First-principles data

| compound | symmetry | case | method | remark | result |
|---|---|---|---|---|---|
| H_i defect in amorphous In-Ga-Zn oxide, cation ratio In:Ga:Zn = 3:2:1 | - | charge +1, as a hydroxyl whose O is bonded to Ga at 1.92 Å, In at 2.17 Å, In at 2.46 Å, with the next O 1.69 Å from H | DFT-r2SCAN | a learned potential made the glass; this method's wavenumbers just missed their lab check | harmonic O-H stretching frequency 3064 1/cm; O–H bond length 0.998 angstrom; net charge on H by Bader partitioning 0.63 e |
| glassy InGaZnO4 | - | Zn atom (neighbours O at 1.91, 1.98, 1.98 and 2.09 Å; nearest metal Zn at 2.98 Å; 2.79 Å from the defect) at interstitial H (charge +1; as a hydroxyl; nearest metals In at 2.4 Å, In at 2.7 Å, Zn at 2.8 Å, Ga at 2.8 Å and In at 2.9 Å) | LAK on r2SCAN geometries | such values missed their lab check; a learned potential made the glass | ⁶⁷Zn quadrupole coupling constant (C_Q) -25.0 MHz; EFG asymmetry parameter η 0.41 |
| ZrCl4/Si(100) adsorption system, bare p(2×2) substrate with buckled dimers | - | coverage 0.85 per nm², reacted: split into ZrCl2 (on Si) and 2 × Cl (on Si), 2 Zr-Cl bonds opened | HSE06-D3//r2SCAN+rVV10 | the same calculation in r2SCAN+rVV10 missed its lab check; other products may be lower | reactive chemisorption energy, gas-phase reference (negative = exothermic) -2.81 eV |
| reaction RuF5(g) + 5/2 H2O(g) → Ru(s) + 5/4 O2(g) + 5 HF(g), per Ru atom deposited | - | - | ωB97M-V with measured sublimation enthalpies | this method missed its lab check | 298 K reaction enthalpy 0.36 eV |
| SiCl3F adsorbate on a Mo/Si-terminated (110) slab of tetragonal MoSi2 | - | - | rev-vdW-DF2 | - | ΔZPVE on adsorption -0.02 eV; net charge of the adsorbed species by Bader analysis -0.91 e; ΔΦ_ads at an area of 1.25 nm² per adsorbate 0.63 eV; wavenumber of the stiffest harmonic adsorbate mode 830 1/cm |
| vanadium on W's site beside O on Se's site in free-standing monolayer 2H-WSe2 | - | - | r2SCAN+rVV10 | not checked against measurements | formation energy when neutral (from bcc V, O2 gas, bcc W and solid Se) -2.20 eV |
| HCN/W(110) | - | - | RPBE//rev-vdW-DF2 | the same calculation in rev-vdW-DF2 missed its lab check | E_ads (negative if bound) -2.87 eV; E_form (ref. CH4(g), NH3(g), H2(g)) 0.33 eV |
| alpha-quartz SiO2 | P3221 | interstitial Fe, charge +1, spin 3/2, about C2 symmetry, nucleus: O with 2 Si at 1.65 Å and 1 Fe at 2.11 Å, 2.11 Å from the atom with the most spin, mean of 2 alike | DFT-HSE06 | - | p-orbital spin population in the atom's PAW sphere 0.013 electrons |
| ZB indium(III) arsenide | - | Li at an interstitial site (Li(i)), charge +1, no free-carrier scattering, 1e20 defects/cm³ | PBEsol (partly with r2SCAN force constants) + T-matrix and Boltzmann transport | the same calculation in r2SCAN missed its lab check on dopants that give free carriers; the defect's scattering is probably a little low; the host's gap nearly or wholly closes in this functional | lattice thermal conductivity (LTC) at T = 200 K 26.0 W/(m K); lattice thermal conductivity (LTC) at T = 400 K 12.0 W/(m K); lattice thermal conductivity (LTC) at T = 600 K 7.48 W/(m K) |
| gas-phase reaction NH3 + cyclo[NHSiH2NHSiH2] → NH2SiH2NHSiH2NH2 | - | second reactant: a molecular model of a silazane ring of two Si; surface modeled: silicon nitride | PBE0-D3(BJ)//ωB97X-D3(BJ) | not checked against measurements; a structure keeps a stray imaginary mode | heat of reaction ΔH at 298 K -87.8 kJ mol⁻¹ |
| a-SiCN:H with 21 at.% H (modeled as Si46N32C26H28) | - | reaction Si-C + NH3 → Si-NH2 + H-C of one molecule with one Si-C bond, at one 1.91 Å bond picked as typical, with the attacked Si bonded to 2 N and 2 C, and the leaving C to 4 Si at angles of 98°, 118° and 137° to the bond | PBE0-D3(BJ) on r2SCAN+rVV10 geometries | barely checked against measurements; the glass is a bond-switching model; this glass's gap and easiest reactions may be those of defects; probably about 0.2 eV too low, to judge by coupled cluster on molecules | E(TS) − E(free molecule) − E(empty glass) 2.21 eV; Ea (from the molecule's lowest state next to the bond) 2.75 eV |
| the reaction Ti(N(CH3)2)2(NH2)Cl2* → Ti(N(CH3)2)2(NH)Cl2* + H* on N/Ti-terminated TiN(100) | - | - | rev-vdW-DF2 | - | nitrogen-hydrogen distance in the activated complex (bond being broken) 1.41 angstrom; magnitude of the imaginary vibrational wavenumber at the saddle point, slab kept rigid 1386 1/cm; net Bader charge on the adsorbate in the activated complex -1.00 e; zero-point vibrational energy correction to the forward reaction barrier -0.16 eV |
| a-InGaZnO (In:Ga:Zn = 2:1:1) | - | In atom (neighbours O at 2.10, 2.13, 2.15, 2.24 and 2.32 Å; nearest metal Ga at 3.04 Å; 2.23 Å from the defect) with the most spin in its sphere at an O vacancy (charge +1; the missing O was bonded to 2 In and 2 Zn; nearest metals Zn at 2.2 Å, In at 2.2 Å, In at 2.3 Å, Zn at 2.5 Å and Zn at 3.5 Å) | HSE06 on r2SCAN geometries | not checked against measurements; a learned potential made the glass; it may ionize in a larger cell; this method's Ga and In couplings were 30 to 70% too small in two measured radicals; the isotropic part lacks core polarization; this form is never the stable one in HSE06 | isotropic hyperfine parameter a for In-115 1409 MHz; principal ¹¹⁵In hyperfine coupling constant of least magnitude 1377 MHz; middle eigenvalue of the In-115 hyperfine matrix (ordered by magnitude) 1378 MHz; principal value of A(¹¹⁵In) with the largest magnitude 1471 MHz |
| gold (Au) | Fm-3m | freestanding (111) thin film (t = 3.1 nm), 13 atomic layers, 300 K, current along [10-1] | DFT-r2SCAN | not checked against measurements | ballistic-limit G/W (chemical potential shift Δμ = -0.2 eV) 35.0 G₀/nm; ballistic-limit G/W (chemical potential shift Δμ = -0.1 eV) 35.3 G₀/nm; ballistic-limit G/W (chemical potential shift Δμ = +0.1 eV) 36.2 G₀/nm; ballistic-limit G/W (chemical potential shift Δμ = +0.2 eV) 36.6 G₀/nm |
| 3C-silicon carbide | F-43m | C self-interstitial (C(i)), in its lowest form at each charge | DFT-HSE06 | not checked against measurements | relaxation volume (charge state +2, electron reservoir at the VBM) 11.1 Å3; V_rel (q = +2, EF = CBM) 10.3 Å3; (dE_f/dε_∥)_min over orientations, (001) biaxial strain, tension positive, q = +2, EF = E_VBM -250 meV/%; biaxial strain coefficient of the defect formation energy ((001) plane, tensile positive), highest value over all orientations, charge state +2, Fermi energy at the valence-band edge -141 meV/%; strain derivative of the defect formation energy for uniaxial stress along [110] (tensile strain positive), charge state +2, EF at the VBM, minimum over defect orientations -132 meV/%; maximum strain derivative of the defect formation energy over orientations, uniaxial tension along [110], charge state +2, Fermi level at the VBM -75 meV/% |
| a-InGaZnO (In:Ga:Zn = 1:1:2) | - | H atom (neighbours Zn at 1.76 Å (which has 4 O); nearest O at 2.31 and 2.54 Å) with the most spin in its sphere at interstitial H (charge 0; as H on metal; nearest metals Zn at 1.8 Å, Zn at 2.4 Å, Zn at 2.4 Å, Zn at 2.7 Å and Zn at 3.1 Å) | DFT-r2SCAN | a learned potential made the glass; this form is never the stable one in HSE06 | isotropic part of the ¹H hyperfine tensor 955 MHz; ¹H HFCC (smallest-magnitude principal component) 953 MHz; ¹H HFCC (intermediate-magnitude principal component) 955 MHz; principal ¹H hyperfine coupling constant of greatest magnitude 956 MHz |
| amorphous TiO2 with 4.1 OH per nm² | - | reaction O-H* + Hf(MeCp)2Me(OMe) → O-Hf(MeCp)2Me* + MeOH (Hf(MeCp)2Me(OMe) = methoxo(methyl)bis(methylcyclopentadienyl)hafnium), 1.46 nm² cell, gas at 10 Pa | transition-state theory on r2SCAN+rVV10 | this method missed its lab check on sticking probabilities; one patch of a glass that a learned potential made; with estimated vibrations | base-10 logarithm of the per-site net rate in s⁻¹ at 150 °C, assuming no competing reactions 4.1; base-10 logarithm of the per-site net rate in s⁻¹ at 250 °C, assuming no competing reactions 4.1; base-10 logarithm of the per-site net rate in s⁻¹ at 350 °C, assuming no competing reactions 4.0; base-10 logarithm of the per-site net rate in s⁻¹ at 450 °C, assuming no competing reactions 3.6 |
| single Hf atom on freestanding pristine monolayer 1H-NbS2 | - | where it lands, in a periodic sheet of 48 atoms | rev-vdW-DF2 | - | electron work function at the surface on the atom's side 5.16 eV |
| bixbyite indium(III) oxide | Ia-3 | complex formed by an In vacancy and H at an interstitial site (V(In)–H(i)), charge -2, C1 symmetry, local vibrational mode: the 3rd highest of 3, a bend or wag of H across its bond to O | DFT-r2SCAN | - | harmonic isotopic shift on replacing ¹⁶O with ¹⁸O at a site 0.99 Å from the defect's H -4.6 1/cm |
| gaseous TaCl2(OMe) | - | name: dichloro(methoxo)tantalum | ωB97M-V//ωB97X-D3(BJ) | not checked against measurements; spin-contaminated | VIE 7.10 eV; adiabatic ionization energy 6.98 eV; electron affinity at the fixed neutral geometry 0.48 eV; adiabatic electron affinity 0.76 eV |
| clean (001) surface of monoclinic HfO2 | - | ordered monolayer of the thiol C8H18S (R-SH → RS* + H*, R = octyl, H* on a surface anion), 3.79 molecules per nm², 1 per cell | rev-vdW-DF2 | not checked against measurements | energy change per molecule on reaction of the gas with the uncoated surface (negative if energy is released) -2.12 eV; reaction energy per unit area relative to the uncoated surface and gas-phase molecules (negative = favorable) -8.0 eV/nm² |
| a-InGaZnO (In:Ga:Zn = 10:1:1) | - | O atom (bonded to 3 In and 1 Zn; 2.79 Å from the defect) at interstitial H (charge -1; as H on metal; nearest metals In at 1.9 Å, In at 1.9 Å, In at 2.4 Å, Zn at 2.7 Å and In at 3.0 Å) | LAK on r2SCAN geometries | such values missed their lab check; a learned potential made the glass; usually not the lowest form at this charge | ¹⁷O quadrupolar coupling constant C_Q 1.53 MHz |
| gaseous SiCl2BrI⁺ | - | doublet, cation of: bromodichloroiodosilane | ωB97X-D3(BJ) | - | ZPE 0.167 eV; lowest vibrational frequency in the harmonic approximation 91 1/cm; largest harmonic wavenumber 710 1/cm |
| adsorbed Rh(cyclo-CCHCHCHCH) on the (111) facet of rhodium | - | - | optB88-vdW//rev-vdW-DF2 | the same calculation in rev-vdW-DF2 missed its lab check | ΔEf (vs. Rh(s), CH4(g), H2(g)) 5.56 eV |
| RuAl | Pm-3m | free-standing 0.75 nm thick (100) film, 5 atomic layers, both faces Al-terminated, with 5.6 N atoms/nm² adsorbed in an ordered layer on the top face | DFT-r2SCAN | the adsorbed layer is unstable against desorbing as molecules | density of states at the Fermi energy per conductor atom 0.393 states/(eV atom) |
| S at the asymmetric 35.4° grain boundary (1 -4 1)/(-11 -4 5) (Σ27) in L12 Al3Sc | - | lowest arrangement found, 1.88 solute atoms per nm² | DFT-r2SCAN | the solute changed the boundary's structure; a lower structure may exist | minimum S-Al internuclear distance 2.30 angstrom; average Voronoi volume of the S solute atoms 18.7 Å3 |
| hydrogen-passivated (2×1) reconstruction of the silicon (001) surface, outside the reaction site | - | reaction SiCl2(g) → SiCl2* (addition to dangling bonds; the Si atom bridges the two sites) at the two atoms of one dimer (bare Ge and bare Ge), 2.36 nm² cell | r2SCAN+rVV10 | one of the step's bonds has already formed | zero-point vibrational energy (ZPVE) correction to the adsorption energy of the reactant before it reacts 0.04 eV |
| Si44N62H26 model of a-SiN:H with 20% hydrogen content | - | one triplet O2 molecule, at one cell's lowest site, centred 3.02 Å from the nearest atom of the undisturbed glass, closest contact O to H 2.55 Å, at rest | r2SCAN+rVV10 | the glass is a bond-switching model; the search can miss sites where the gas takes an electron or reacts | largest harmonic wavenumber of the guest species with the host immobilized 1630 1/cm; 2nd highest harmonic normal-mode frequency of the gas species with the glass network fixed 60 1/cm; 3rd highest harmonic frequency of the guest (host atoms fixed) 40 1/cm; 4th highest harmonic eigenfrequency of the guest with the glass immobilised 40 1/cm; 5th highest harmonic eigenfrequency of the guest with the glass immobilised 30 1/cm |
| wurtzite Al0.83Sc0.17N with Gd on 8.33% of the cation sites | - | stress-free, one quasi-random Al36Sc8Gd4N48 cell | HSE06 on r2SCAN+rVV10 geometries | this method missed its lab check; 4f levels left out | computed band gap Eg (counting any defect levels) 4.51 eV |
| diamond-cubic germanium | Fd-3m | complex formed by Si on a lattice site and H at an interstitial site (Si(Ge)–H(i)), at the measured lattice, charge -1, C3v symmetry, local vibrational mode: the 2nd highest of 3, a bend or wag of H across its bond to Si, 2-fold degenerate | DFT-PBEsol | the cell may be too small | harmonic wavenumber for a supercell of 64 lattice sites with single-k-point sampling 759 1/cm |
| gas-phase reaction Al(CH3CH(CH3)O)Cl2 → Al(CH3)Cl2 + CH3CHO | - | - | transition-state theory on r2SCAN-D4//PBE0-D3(BJ) with Lindemann falloff | the same calculation in ωB97M-V missed its lab check on main-group rates; the saddle lies below the separated products | log₁₀ of the unimolecular rate constant k_uni (s⁻¹) at 300 °C in 100 Pa of N2 2.2 |
| gaseous IrBr3 | - | name: iridium tribromide | binary-encounter-Bethe (BEB) theory on Hartree-Fock orbitals with an ωB97M-V threshold | not checked against measurements; Hartree-Fock's electronic state may differ from DFT's | total electron-impact ionization cross section at the peak 15.9 Å²; electron energy E_max at peak ionization cross section 67 eV |